Simulation summary

At the r2SCAN+rVV10 level, Ag1 K1 Se2 Zn1 in Cmme, #67 shows a mean Bader effective charge Q_B of K of 0.84 e, a mean Bader effective charge Q_B of Ag of 0.19 e, a mean Bader effective charge Q_B of Zn of 0.79 e and a mean Bader effective charge Q_B of Se of -0.91 e.